Simulation summary

DFT-r2SCAN run on K2RuF8 (C2/m) finished: average spin moment per Ru atom including induced moments = 2 μ_B
r2SCAN+U run on lanthanum cobalt manganese oxide (La2CoMnO6) (C2/m) finished: average spin moment per Co atom including induced moments = 3 μ_B, average spin moment per Mn atom including induced moments = 3 μ_B
DFT-r2SCAN run on Cs2NaHgF6 (Fm-3m) finished: average spin moment per Hg atom including induced moments = 1 μ_B
DFT-r2SCAN run on Y2Fe2CP2 (C2/m) (remark: With all its spins parallel, the crystal lies 76 meV per spin above this order in r2SCAN, which is far less than in the model. So its spins don't follow the model, and none of these values can be relied on) finished: average spin moment per Fe atom including induced moments = 1.74 μ_B
DFT-r2SCAN run on K3NaMn2Cl9 (P-3m1) finished: average spin moment per Mn atom including induced moments = 4.49 μ_B
r2SCAN+rVV10 run on C4H9CuNO3 (P21/c) finished: average spin moment per Cu atom including induced moments = 1 μ_B
DFT-r2SCAN run on Ca4Ag3F12 (Im-3) finished: average spin moment per Ag atom including induced moments = 0.33 μ_B
r2SCAN+U run on RaCoTeO6 (C2) finished: average spin moment per Co atom including induced moments = 1 μ_B